r²SCAN (on a learned potential's structures, which DFT didn't relax again where its forces were small, with any size correction from that potential's own relaxations) predicts that K2Zn2BeO4 (space group P-1) (ion: Zn, by: vacancy, directions: 1) has a zinc vacancy migration energy of 1.15 eV.